{"formula": "Ir8Ru", "sg": "I4/mmm", "case": "(110) facet, 22.9 Å slab", "xc": "GGA-PBEsol", "vacuum work function [eV]": 5.61}
{"formula": "ZnV9Si17", "sg": "C2", "xc": "r²SCAN", "density of electronic states g(E) within roughly 0.4 eV on either side of the Fermi level [states/eV per atom]": 0.430}
{"formula": "Ba4TeSeH4", "sg": "Cmmm", "xc": "HSE", "atomic volume [A^3/atom]": 25.6}
{"formula": "ordered Zr0.5Ti0.5GeTe", "sg": "P4mm", "xc": "GGA-PBEsol", "lattice parameter a [angstrom]": 3.789, "c lattice constant [angstrom]": 8.332}
{"formula": "Au4MnHf", "sg": "P4/mmm", "case": "W replacing Hf, on 1 of 4 sublattice sites", "xc": "GGA-PBEsol", "density of electronic states g(E) within roughly 0.4 eV on either side of the Fermi level [states/eV per atom]": 0.435, "near-E_F spin polarization [%]": 13.49, "total magnetization of the cell [μ_B]": 16.97, "maximum site-projected spin moment [μ_B]": 4.002}
{"formula": "Zn2Ag2La", "sg": "I4/mmm", "xc": "GGA-PBEsol", "atomic volume [A^3/atom]": 20.1}
{"formula": "ReMoS4", "sg": "Cm", "case": "2D sheet, 1 layer thick", "xc": "HSE06+D3(BJ)", "calculated VBM–CBM gap [eV]": 0.98}
{"formula": "Hf2CSb", "sg": "P63/mmc", "case": "(11-20) facet, 8.4 Å slab", "xc": "BEEF-vdW", "density of electronic states g(E) within roughly 0.2 eV on either side of the Fermi level [states/eV per atom]": 0.405}
{"formula": "kesterite-type copper zinc tin sulfide", "case": "Be replacing Zn, on 1 of 4 sublattice sites", "xc": "r²SCAN", "lattice parameter a [angstrom]": 5.386, "c lattice constant [angstrom]": 10.73, "mean distance between the dopant and its 4 nearest neighbours [angstrom]": 2.154, "volumetric strain based on volume per atom [%]": -1.859}
{"formula": "ordered TaW0.5Mo0.5Se4", "sg": "P1", "case": "neutral antisite Mo on the Se sublattice (site 7 of 8), 24 atoms per supercell, pure elements as reference", "xc": "r²SCAN+rVV10", "E_form [eV]": 4.07}
{"formula": "Zr3N2", "sg": "Immm", "case": "neutral Zr vacancy (site 1 of 2), supercell size: 35 atoms, chemical potential limit: Zr-rich", "xc": "PET-MAD-S 1.6 (machine-learned potential)", "E_form [eV]": 3.94}
{"formula": "Ca8Sb5Te", "sg": "I-4", "case": "As replacing Sb (site 1 of 2), on 1 of 10 sublattice sites", "xc": "GGA-PBEsol", "density of electronic states g(E) within roughly 0.4 eV on either side of the Fermi level [states/eV per atom]": 0.456}
{"formula": "ZnAg2SiO4", "sg": "I-4", "case": "(100) facet, 9.9 Å slab", "xc": "r²SCAN", "ionisation energy [eV]": 6.35}
{"formula": "CdY2Ge2", "sg": "P4/mbm", "case": "Hg replacing Cd, on 1 of 6 sublattice sites", "xc": "vdW-DF-C09", "density of electronic states g(E) within roughly 0.4 eV on either side of the Fermi level [states/eV per atom]": 0.323}
{"formula": "In2ZnZr3", "sg": "P4/mmm", "case": "(110) facet, 8.7 Å slab", "xc": "DFT-LDA", "density of electronic states g(E) within roughly 0.2 eV on either side of the Fermi level [states/eV per atom]": 1.008}
{"formula": "Mg2SnSiN4", "sg": "I-42m", "case": "P substituting for N, 25% P", "xc": "vdW-DF-cx", "calculated E_LUMO − E_HOMO [eV]": 0.019}